DFT results

We ran r2SCAN on the Ga₂MgEr₂(211) surface (P4/mbm) and found that its vacuum work function is 3.71 eV. We ran r2SCAN on the (100) surface of BaTaO3 (Pm-3m) and found that its vacuum work function is 1.91 eV. When the FeWB(210) surface (Pnma) is calculated with r2SCAN, the vacuum work function is 4.94 eV. We ran r2SCAN on the (010) surface of Ti4N (Cmmm) and found that its vacuum work function is 3.87 eV. When the NiThAs₂(111) surface (P4/nmm) is calculated with r2SCAN, the vacuum work function is 3.60 eV. When the (110) surface of MnCo2Ga8 (Cmmm) is calculated with r2SCAN, the vacuum work function is 4.44 eV. When the W₇Ti(113) surface (P4/mmm) is calculated with r2SCAN, the vacuum work function is 4.42 eV. When the ZnNi₁₂Fe₃(112) surface (P4/mmm) is calculated with r2SCAN, the vacuum work function is 4.56 eV. We ran r2SCAN on the (001) surface of AuNpN (P4/nmm) and found that its vacuum work function is 4.46 eV. We ran r2SCAN on the Al₂Pt₂Sr(103) surface (I4/mmm) and found that its vacuum work function is 3.62 eV. When the MoNb₂(114) surface (I4/mmm) is calculated with r2SCAN, the vacuum work function is 3.86 eV. When the (201) surface of BaIrGa6 (P4/mmm) is calculated with r2SCAN, the vacuum work function is 3.45 eV. We ran r2SCAN on the AlLa₃Ge(111) surface (Fmmm) and found that its vacuum work function is 2.88 eV. We ran r2SCAN on the TiLaGe₃(10-12) surface (P6₃/mmc) and found that its vacuum work function is 3.91 eV. When the AlNiLu(10-10) surface (P-62m) (non-spin-polarized) is calculated with r2SCAN, the vacuum work function is 3.32 eV. We ran r2SCAN on the full-Heusler FeCo₂Si(210) surface and found that its vacuum work function is 4.45 eV.